DFT results

## CaGa2As2 (R-3m)
r2SCAN+rVV10 results
density: 4.83 g/cm^3
decomposition energy ΔEd (compound minus competing phases): -22 meV/atom
E_coh per atom: 3.65 eV/atom
lab value: CaGa2As2 (trigonal): density = 4.793 g/cm³ (200 K, calculated from X-ray cell)

## Y4Se5 (I4/m, tetragonal)
DFT-r2SCAN results
density: 5.30 g/cm^3
decomposition energy ΔEd (compound minus competing phases): 9 meV/atom
E_coh per atom: 5.38 eV/atom
density of states at the Fermi level: 0.34 per eV per atom